formula, theory, remark, result
one HCl molecule on free-standing graphene with a single-ring six-atom vacancy cluster edged by 6 C-H groups (one H per rim carbon), r2SCAN+rVV10, r2SCAN+rVV10 missed its lab check on the few such cases measured, relative energy of the membrane-crossing TS (free gas + sheet = 0) 2.37 eV; physical adsorption energy (negative = energetically favorable) -0.261 eV; permeation barrier from the physisorbed state 2.63 eV
one molecule of HCl on a suspended monolayer h-BN membrane lacking one nitrogen atom and the three atoms bonded to it (all 6 pore-rim atoms replaced by oxygen), r2SCAN+rVV10, r2SCAN+rVV10 missed its lab check on the few such cases measured, relative energy of the membrane-crossing TS (free gas + sheet = 0) 1.59 eV; physical adsorption energy (negative = energetically favorable) -0.390 eV; permeation barrier from the physisorbed state 1.98 eV
"isolated N2 molecule on defect-free, free-standing hexagonal bilayer SiO2", HSE06-D3(BJ) on r2SCAN+rVV10 geometries, "r2SCAN+rVV10 missed its lab check on the few such cases measured; partly strain, at r2SCAN+rVV10's lattice constant", relative energy of the membrane-crossing TS (free gas + sheet = 0) 0.83 eV; permeation barrier from the physisorbed state 0.95 eV; activation energy E_a from the in-pore minimum to the highest point of the crossing path 0.67 eV
one Ne atom on free-standing monolayer h-BN with a triangular nine-atom hole (six B and three N) whose 9 rim atoms each carry one H, RPBE-D3(0) on r2SCAN+rVV10 geometries, "r2SCAN+rVV10 missed its lab check on the few such cases measured; partly strain, at r2SCAN+rVV10's lattice constant; only a gas that has settled in a well meets a barrier", relative energy of the membrane-crossing TS (free gas + sheet = 0) -0.045 eV
one Ne atom on free-standing monolayer 1H-MoS2 with O in place of one S of the upper face, RPBE-D3(0) on r2SCAN+rVV10 geometries, "r2SCAN+rVV10 missed its lab check on the few such cases measured; bonds of the sheet break open; new bonds form within the sheet; partly strain, at r2SCAN+rVV10's lattice constant", relative energy of the membrane-crossing TS (free gas + sheet = 0) 8.72 eV
one Ne atom on free-standing graphene with a 21.8° tilt boundary of pentagons and heptagons, RPBE-D3(0) on r2SCAN+rVV10 geometries, "r2SCAN+rVV10 missed its lab check on the few such cases measured; partly strain, at r2SCAN+rVV10's lattice constant", relative energy of the membrane-crossing TS (free gas + sheet = 0) 13.03 eV; permeation barrier from the physisorbed state 13.06 eV
isolated Xe atom on a free-standing pristine graphene sheet, r2SCAN+rVV10, r2SCAN+rVV10 missed its lab check on the few such cases measured; bonds of the sheet break open, relative energy of the membrane-crossing TS (free gas + sheet = 0) 20.22 eV; permeation barrier from the physisorbed state 20.37 eV
one Ar atom on free-standing graphene with a six-atom hole (one ring), RPBE-D3(0) on r2SCAN+rVV10 geometries, "r2SCAN+rVV10 missed its lab check on the few such cases measured; partly strain, at r2SCAN+rVV10's lattice constant", relative energy of the membrane-crossing TS (free gas + sheet = 0) 0.59 eV; permeation barrier from the physisorbed state 0.68 eV
one He atom on free-standing monolayer 1H-MoS2 with one Mo vacancy, r2SCAN+rVV10, r2SCAN+rVV10 missed its lab check on the few such cases measured, relative energy of the membrane-crossing TS (free gas + sheet = 0) 1.43 eV; physical adsorption energy (negative = energetically favorable) -0.011 eV; potential energy at the intrapore minimum (free-gas limit taken as zero) 0.69 eV; permeation barrier from the physisorbed state 1.45 eV; activation energy E_a from the in-pore minimum to the highest point of the crossing path 0.74 eV
one He atom on free-standing graphene with a 21.8° tilt boundary of pentagons and heptagons, HSE06-D3(BJ) on r2SCAN+rVV10 geometries, "r2SCAN+rVV10 missed its lab check on the few such cases measured; partly strain, at r2SCAN+rVV10's lattice constant", relative energy of the membrane-crossing TS (free gas + sheet = 0) 5.48 eV; permeation barrier from the physisorbed state 5.50 eV